DFT results

When the band of the rock of CH3 bonded to Si (mixed with the antisymmetric Si-C stretch of CH3 bonded to Si; the 2nd highest in wavenumber of 3 such; 2 modes per cell) at the reacting site after the step O-H* + SiMe3(NMe2) → O-SiMe3* + HNMe2 on α-quartz SiO$_2$(0001) (9.7 geminal silanols nm⁻²) (A$_{cell}$ = 1.4 nm²) is calculated with r2SCAN+rVV10 (remark: such values missed their lab check in r2SCAN+rVV10; the product may have lower forms), the harmonic wavenumber (intensity-weighted mean) is 763 cm-1 and the harmonic wavenumber with D in place of H is 622 cm-1.